DFT results

We ran r2SCAN+rVV10 on the reaction Si-O + CH3OH → Si-OCH3 + H-O of one molecule with one Si-O bond in Si42C10O64 model of amorphous silicon oxycarbide containing 9 at.% carbon and no hydrogen (for cleavage of one 1.67 Å bond selected for a low transition-state energy, where the attacked Si has 4 O neighbors and the departing O has 2 Si neighbors, with an Si–O–Si angle of 158°) (remark: not checked against measurements; the glass is a bond-switching model; other bonds change too) and found that its ΔE(free molecule + empty glass → pre-reaction complex) is -1.14 eV.
We ran HSE on a C atom (bonded to 3 Si at 1.77 to 1.78 Å; 2.1 Å from the defect's centre; 6.7 Å into the 4H-SiC from the other interface) at a Si vacancy (charge -3; spin moment 1 μB; 6.8 Å into the 4H-SiC from the interface) in a stack of SiO2-covered 4H-SiC(11-20) (remark: one small model of the interface) and found that its IAO partial charge on C in the ground state is -1.19 e.
We ran ωB97X-D3(BJ) on the transition state for the gas-phase protolysis reaction Mo(NH2)2F4 + NH3 → Mo(NH2)3F3 + HF (on the S = 0 spin surface) and found that its bond-forming H···F distance is 1.05 Å and its MBO of the forming H–F bond is 0.66.
We ran rev-vdW-DF2 on the surface step SiCl3CH3* → CH3* + SiCl3* on silicon/titanium-terminated C54-TiSi2(131), cell axes a < b < c (remark: not checked against measurements) and found that its ΔEr (each adsorbed species calculated separately) is -1.02 eV.
We ran r2SCAN+rVV10//rev-vdW-DF2 on the loss of one H atom from adsorbed (CH3)2NNH2 to the Ru(0001) surface, leaving CH3N(CH2)NH2* and H*, at a CO precoverage of 9.8 per nm² (supercell area of 1.02 nm²) (remark: the same calculation in rev-vdW-DF2 missed its lab check on clean surfaces' barriers; the layer rearranges into a higher form than its reference, and a lower one may exist; any barrier to entering the layer is left out) and found that its ETS relative to the gas-phase reactant is -1.08 eV.
We ran r2SCAN-D4/SMD//B3LYP-D4 on the Ge-Ge bond of the germanium cluster model GeH(GeH3)(OH)-GeH3 undergoing oxidation by H2O2 plus HCl in aqueous solution (1 mol dm⁻³ preassociated etchant, 3 further water molecules treated explicitly, oxidation in more than one elementary step) (remark: this method missed its lab check; in ωB97M-V/SMD it lies below a neighboring minimum, so is no barrier from that side) and found that its G_rel of the 2nd TS (H transfer, 25 °C, reference: reactants at infinite separation) is 25.1 kJ mol⁻¹.
When the first transition state in the aqueous cleavage of the Si-N bond of Si(OSiH3)2(NH2)-NHSiH3 (a cluster model of silicon oxynitride) by HF with HCl (3 further explicit waters, etchant at 1 mol/L, its parts already together, associative path; at this point: Si-F forms and H transfer) is calculated with ωB97M-V/SMD//B3LYP-D4, the Si-N Wiberg bond order (bond to the leaving group) is 0.84, the IAO partial charge of the central Si is 1.86 e, the leaving-nitrogen IAO charge is -1.18 e and the Wiberg bond order (WBO) of the forming silicon–fluorine bond is 0.14.
We ran GGA-PBEsol on polar o-Hf0.5Zr0.5O2 co-doped on the cation sublattice with Mg (6.25%) and Ta (12.5%) (σ = 0, Hf13Zr13Ta4Mg2O64 SQS (one configuration), homogeneous P reversal through P4_2/nmc) (remark: not checked against measurements; the tetragonal structure is distorted) and found that its polarisation switching barrier is 53.9 meV per formula unit, its end-point energy difference of the switching path (final minus initial) at fixed dopant arrangement is -7.6 meV per formula unit and its Ps along c (ΔP/2) is 53.0 μC/cm2.